bare θ-TaN(0001), ending in Ta, surface Ta atom (bonded to 3 N, and to 2 O of the adsorbate; level with the adsorbate-free surface's top heavy atom) beside reacted hexafluoroacetylacetone (enol) (split into C5HF6O2 (on Ta) and H (on Ta)), coverage 1.12 per nm² / r²SCAN on r²SCAN+rVV10 geometries (remark: the surface is metastable, as it has a lower form; other products may be lower) / ground-state partial charge on Ta from Bader analysis 1.35 e / atoms-in-molecules (AIM) charge on Ta with the core vacancy present and its charge counted 0.81 e